Calculated properties

RhSnTe (space group P21/c), +3% biaxial strain in the (010) plane, other dimensions held | PBEsol (remark: doubtful: the gap is so narrow that the bands may be crossed or inverted) | calculated band gap 0.08 eV
Au$_3$TaTe$_4$ (space group P-42m) | PBEsol | calculated band gap 0.00 eV
WFeNi$_6$ (space group P4/mmm) | r2SCAN | calculated band gap 0.00 eV
Co5Pd4Ni (space group P3m1), +2% uniaxial strain along [1-100] | r2SCAN | calculated band gap 0.00 eV
Ti$_3$Sn (space group Pm-3m), +1.2% (110) biaxial strain | HSE06 | calculated band gap 0.00 eV
Cd$_3$Sn$_2$SSe$_4$ (space group R3m) | TASK | calculated band gap 0.95 eV
ZrSn$_2$S$_2$Se$_4$ (space group Cm) | ωB97X | calculated band gap 5.31 eV
HgPbZn$_8$Se$_6$Te$_4$ (space group C2) | LDA | calculated band gap 0.43 eV
Sc$_6$AlGaO$_2$ (space group Fmmm) | HSE06 | calculated band gap 0.00 eV
NaAlGeSe$_4$ (space group I-4) | HSEsol | calculated band gap 2.95 eV
MgZn$_5$S$_5$Se (space group P3m1) | LDA | calculated band gap 1.43 eV
V$_2$NiAl$_2$B$_2$ (space group Cmmm), -1% (001) biaxial strain | PBEsol+DMFT | calculated band gap 0.00 eV
Ni8Zn (space group I4/mmm), +1% uniaxial strain along [110] | HSE06 | calculated band gap 0.00 eV
Sr3CdSb2O9 (space group P-3m1) | r2SCAN | calculated band gap 1.32 eV
V2ReS4Se2 (space group P3m1), on the lattice of Ta2ReS4Se2 | HSE06+D3(BJ) | calculated band gap 0.00 eV
AuCuZn4 (space group C2/m) | HSE06 | calculated band gap 0.00 eV
MgAl$_2$GeO$_6$ (space group P-3m1), -1.6% (0001) biaxial strain | GW (G₀W₀@HSE06) | calculated band gap 3.76 eV
Re$_6$IrCo (space group P4/mmm), at the lattice parameters of Mn$_6$IrCo | OFR2 | calculated band gap 0.00 eV
LiYI$_4$ (space group P2$_1$/m) | rev-vdW-DF2 | calculated band gap 1.17 eV
CSe$_2$ (carbon diselenide) (space group P4$_2$/mnm), pressure: 1.5 GPa | B1WC | calculated band gap 2.73 eV
zinc silicate phase II, -2% axial strain in the [001] direction | HSE06@PBE | calculated band gap 4.69 eV [observed: unstrained Zn2SiO4 (willemite, R-3): band gap = 5.4 eV]
AlN (space group Fm-3m), -3% uniaxial strain along [110] | LDA | calculated band gap 4.63 eV [observed: unstrained AlN (hexagonal, P63mc): band gap = 6.0 eV]
ZrTiIr$_4$Cu$_2$ (space group P4/mmm), +1% (100) biaxial strain | r2SCAN | calculated band gap 0.00 eV
Sr$_2$AlNbO$_6$ (strontium aluminum niobate) (space group C2/m), at the lattice parameters of Sr$_2$TiNbO$_6$ | SOGGA (remark: doubtful) | calculated band gap 2.95 eV
LiGeBiTe$_3$ (space group P3m1) | SCAN0 | calculated band gap 1.75 eV
Ba$_2$SrLu$_4$O$_9$ (space group R32), pressure: 5 GPa | HSE06 | calculated band gap 4.76 eV
NiPt$_2$Cu$_3$ (space group Pmmm) | HSEsol | calculated band gap 0.00 eV
C$_4$H$_5$BrN$_2$O (space group P-1), pressure: 2 GPa | HISS | calculated band gap 5.26 eV
Sr2LiCuP2 (space group Pmm2) | PBEsol | calculated band gap 0.00 eV
Pd$_8$SbP$_2$ (space group C2/m), +1.5% (100) biaxial strain, out-of-plane dimension fixed | HSE06 | calculated band gap 0.00 eV
stannite Cu$_2$ZnSiTe$_4$ (space group I-42m), +2.4% (001) biaxial strain | M06-HF | calculated band gap 5.64 eV [observed: unstrained Cu2ZnSiTe4 (tetragonal, I-42m): band gap = 1.47 eV]
MgHg3Se3Te (space group P3m1), +1.5% biaxial strain in the (11-20) plane | HSE06 | calculated band gap 0.00 eV